1. bcc Mo Σ5 (210)[001] symmetrical tilt grain boundary containing Ti, Mo-site substitution, solute areal density 1.13 nm⁻²: r2SCAN meta-GGA (remark: the solute's site lies off the boundary plane) shortest Ti-Mo distance 2.73 Å, Bader charge of the Ti solute 1.22 e, expansion normal to the boundary, relative to the clean one 0.00 Å
2. the hcp Ti(0001) / bcc Mo(110) junction, the lowest in energy of 3 small samples, listed from the bottom up, matched at 14:15 surface cells, strained by up to 0.7%, close-packed rows parallel, with about 50% of the atoms exchanged at random between the two interfacial planes: r2SCAN meta-GGA (remark: the mixing is imposed, and needn't be stable) shortest Ti-Mo distance (between the lower Ti and the upper Mo) 2.62 Å